Within SCAN, MoRu4Al3 [P4/mmm] is found to have a density of states within about 0.2 eV of the Fermi level of 0.327 states/eV per atom. Sc3AgGa5 [P-62m, #189] was studied in DFT-HSE06, where its density of states within about 0.2 eV of the Fermi level equals 0.360 states/eV per atom. Within DFT-PBEsol, La2Au3Sb [Pmm2, #25] is found to have a density of states within about 0.2 eV of the Fermi level of 0.553 states/eV per atom, a Drude plasma energy (mean over directions) of 3.505 eV and a resistivity times mean free path, ρλ (mean over directions) of 18.57 10⁻¹⁶ Ω m². Within DFT-PBEsol, WRu3Al2 [P4/mmm, #123] (ε_biax = +1% in the (100) plane) is found to have a density of states within about 0.2 eV of the Fermi level of 0.563 states/eV per atom and a mean in-plane stress, positive in tension of 3.724 GPa. Within DFT (LDA), GaAl3N3P [Cm, #8] (ε_biax = +3% in the (010) plane) is found to have a density of states within about 0.2 eV of the Fermi level of 0.081 states/eV per atom, an energy relative to the unstrained cell of 18.74 meV/atom and a mean in-plane stress, positive in tension of 7.425 GPa. Within HSE06+D3(BJ), Cu2VTeS3 [Cm] (-0.75% biaxial strain in the (001) plane) is found to have a density of states within about 0.2 eV of the Fermi level of 0.335 states/eV per atom, an energy relative to the unstrained cell of 0.669 meV/atom and a mean in-plane stress, positive in tension of -0.718 GPa. Within DFT-HSE06, PtCu2Al [F-43m, #216] is found to have a density of states within about 0.2 eV of the Fermi level of 0.259 states/eV per atom and a mean Fermi velocity of 12.52 10⁵ m/s. Hf4ZnSnC2 [P-6m2] was studied in DFT-HSE06, where its density of states within about 0.2 eV of the Fermi level equals 0.279 states/eV per atom. Within r²SCAN+rVV10, WCo [Pmma] (-0.75% biaxial strain in the (001) plane) is found to have a density of states within about 0.2 eV of the Fermi level of 0.811 states/eV per atom, a mean Fermi velocity of 4.050 10⁵ m/s, an energy relative to the unstrained cell of 2.675 meV/atom and a mean in-plane stress, positive in tension of -4.535 GPa. Within OFR2, Ti4RhPd [P4/mmm, #123] (biaxially strained by -3% in the (001) plane, cell otherwise fixed) is found to have a density of states within about 0.2 eV of the Fermi level of 0.583 states/eV per atom, an energy relative to the unstrained cell of 36.20 meV/atom and a mean in-plane stress, positive in tension of -12.74 GPa. Within mBEEF, Ca2MgY [P4mm, #99] is found to have a density of states within about 0.2 eV of the Fermi level of 1.223 states/eV per atom and a mean Fermi velocity of 2.400 10⁵ m/s. Pt2PdSi [Fmmm, #69] was studied in DFT (LDA), where its density of states within about 0.2 eV of the Fermi level equals 0.252 states/eV per atom.